At the rev-vdW-DF2 with HSE06 band edges level, Pb on Al's site in YAG (Y3Al5O12) (space group Ia-3d) (on the 16a site with 6 O neighbours at a mean 1.92 Å, with the pure elements as reservoirs) (remark: not checked against measurements) shows a ΔH$_f$ (E$_F$ = E$_{VBM}$ + E$_g$/2) of 7.41 eV and a stable charge state q at midgap E$_F$ of 1 e. At the r²SCAN with HSE06 band edges level, substitutional Ir on the Zn site in MgZn$_7$Se$_8$ (space group No. 216) (at the 4b lattice site of an ordered alloy, with 4 selenium neighbours averaging 2.47 Å from the site, atoms exchanged with the pure elemental phases) (remark: not checked against measurements) shows a ΔH$_f$ (E$_F$ = E$_{VBM}$ + E$_g$/2) of 3.55 eV and a stable charge state q at midgap E$_F$ of 0.00 e.